First-principles data

single Si adatom on the Pd/Si-terminated surface of the Fe2P-type Pd2Si(11-21) slab, as-cleaved surface cell kept, top atoms shifted to the lowest minimum found by DFT-PBEsol (remark: the same calculation in r2SCAN missed its lab check on pure metals' adatoms; the crystal distorts easily, so it may depend on the cell; the path runs obliquely to this direction) -> diffusion barrier Em along [11-2] 0.70 eV, sum of formation and migration energies for diffusion along [11-2], stoichiometric composition at 300 °C 1.54 eV, Em (⊥ [11-2]) 0.70 eV, total activation energy of diffusion (E_form + E_mig), direction perpendicular to [11-2], stoichiometric crystal at 300 °C 1.54 eV
diffusion of the As interstitial or interstitialcy along the Σ7 (321)[-111] symmetric tilt grain boundary in diamond-cubic Si, charge state 0 by DFT-r2SCAN (remark: not checked against measurements) -> diffusion barrier along [-111] 2.35 eV, diffusion barrier along [1-45] 2.35 eV, migration barrier along the easiest direction, referenced to bulk 2.19 eV, migration barrier in the easiest direction minus the bulk's, plus the segregation energy -1.33 eV
hafnon (hafnium orthosilicate), copper hopping between interstitial positions, path: the lowest for long-range travel along one line, charge +2 by DFT-PBEsol (remark: not checked against measurements) -> migration barrier 0.27 eV, migration volume (positive if pressure raises the barrier) 0.5 Å³
anatase titania, manganese hopping between interstitial positions, path: the lowest for long-range travel, charge +3 by DFT-PBEsol (remark: not checked against measurements) -> migration barrier 0.83 eV, migration volume (positive if pressure raises the barrier) 1.6 Å³
Ni adatom on the Al-terminated (210) surface of CsCl-type NiAl, ideal bulk truncation, energetically most favorable termination by DFT-PBEsol (remark: the same calculation in r2SCAN missed its lab check on pure metals' adatoms) -> diffusion barrier Em along [001] 1.01 eV, sum of formation and migration energies for diffusion along [001], stoichiometric composition at 300 °C 1.54 eV, Em (⊥ [001]) 1.58 eV, total activation energy of diffusion (E_form + E_mig), direction perpendicular to [001], stoichiometric crystal at 300 °C 2.12 eV
titanium aluminum nitride Ti2AlN [P6_3/mmc, No. 194], copper hopping between interstitial positions by HSE06 on r2SCAN geometries (remark: not checked against measurements; a hybrid on so coarse a k-mesh is unreliable in a metal) -> migration energy in the (001) plane 0.58 eV
molybdenum disilicide (MoSi2) [I4/mmm, No. 139], lithium hopping between interstitial positions by RPBE on r2SCAN geometries (remark: not checked against measurements) -> migration energy in the (001) plane 1.85 eV, migration energy for three-dimensional diffusion 2.84 eV
diffusion of the Al vacancy in bulk corundum Al2O3, charge state -3 by DD-PBE0 (remark: not checked against measurements; no finite-size charge correction) -> migration energy 2.24 eV
ZrN [Fm-3m], W migration by the interstitial mechanism by PBEsol on r2SCAN geometries (remark: not checked against measurements) -> migration energy for three-dimensional diffusion 1.52 eV, transition-state solution energy of W, highest saddle, vs. elemental bulk W 12.29 eV
MnP-type nickel monosilicide [Pnma, No. 62], oxygen hopping between interstitial positions, path: the lowest for long-range travel along one line by DFT-PBEsol (remark: not checked against measurements) -> migration barrier 0.34 eV
Cu [Fm-3m], In migration by the vacancy mechanism, path: the lowest for long-range travel, on Cu's site, paired with a vacancy of Cu by RPBE -> migration barrier 0.73 eV
tungsten carbide (WC) [P-6m2, No. 187], vacancy-mediated migration of lithium, W-site substitutional–vacancy pair, vacancy also on the W site by RPBE on r2SCAN geometries (remark: not checked against measurements; activation energies built on it missed their lab check) -> migration energy in the (001) plane 2.83 eV, upper-bound activation energy for migration in three dimensions 3.94 eV, energy of the highest solute–vacancy exchange transition state above the lowest-energy solute–vacancy pair 0.74 eV
β-silicon carbide, helium hopping between interstitial positions, path: the lowest for long-range travel, charge 0 by DFT-HSE06 (remark: not checked against measurements) -> migration barrier 1.57 eV, migration volume (positive if pressure raises the barrier) 1.8 Å³, strain derivative of the migration barrier for biaxial strain in the (001) plane (tensile positive) -35 meV/%, (∂Em/∂ε)_min over orientations, uniaxial stress along [110], tension positive -59 meV/%, upper limit over orientations of the slope of hopping barrier versus tensile strain, uniaxial loading along [110] 23 meV/%
titanium monocarbide (TiC) [Fm-3m, No. 225], platinum hopping between interstitial positions by optB86b-vdW on r2SCAN geometries (remark: not checked against measurements) -> migration energy for three-dimensional diffusion 3.02 eV, transition-state solution energy of Pt, highest saddle, vs. elemental bulk Pt 9.92 eV, E_int − E_min, with E_int for the true interstitial and E_min for the lowest-energy form, on a host site 2.89 eV, Em for the direct interstitial mechanism, solute never residing on a host site 0.49 eV
missing aluminum atom on the D022 Al3Nb(101) surface terminated by aluminum, ideal bulk truncation, energetically most favorable termination by DFT-PBEsol (remark: the same calculation in r2SCAN missed its lab check on pure metals' adatoms; this ideal face wouldn't be stable in equilibrium) -> diffusion barrier Em along [010] 0.73 eV, Em (⊥ [010]) 0.81 eV
diffusion of the O vacancy in bulk monoclinic ZrO2, charge state +2 by DFT-HSE06 (remark: not checked against measurements; no finite-size charge correction) -> migration energy 0.75 eV